{"compound": "coesite (silicon(IV) oxide)", "space_group": "C2/c", "system": "B on the Si site, 8f site, fractional coordinates 0.22, 0.41, 0.46", "method": "HSE06 hybrid DFT", "remark": "further charges may be stable", "transition level above valence band (0/-1) [eV]": 1.62, "transition level below conduction band (0/-1) [eV]": 6.08}
{"compound": "NiV2Te2O10", "space_group": "P-1", "system": "(101) surface, ending in O over half a plane of Te and O", "method": "r2SCAN+U", "moment within spheres of topmost atoms (Ni) [μB]": 1.66}
{"compound": "wurtzite GaN", "space_group": "P63mc", "system": "As on N's site next to interstitial N", "method": "HSE06 hybrid DFT", "metastable transition level above valence band (+2/+1) [eV]": 1.14, "metastable transition level below conduction band (+2/+1) [eV]": 2.06}
{"compound": "ZnSe", "system": "Cu migration by the interstitial mechanism, zinc-blende, charge +1", "method": "RPA+ on HSE06's orbitals", "remark": "this method missed its lab check", "migration barrier (in all three dimensions) [eV]": 0.33}